{"compound": "amorphous B58Si42 at 2.137 g/cm³", "method": "r2SCAN+rVV10", "remark": "a learned potential made the glass", "modulus of elasticity [GPa]": 146, "average CN": 4.95, "average bond length d_avg [Å]": 1.996, "formation energy [eV atom⁻¹]": 0.326, "pressure (p) [GPa]": -4.5}
{"compound": "melt-quenched amorphous N37Si36C16H11 (density 2.983 g/cm³)", "method": "r2SCAN+rVV10", "remark": "a learned potential made the glass", "modulus of elasticity [GPa]": 277, "average CN": 3.56, "average bond length d_avg [Å]": 1.755, "formation energy [eV atom⁻¹]": -0.622, "pressure (p) [GPa]": 3.6}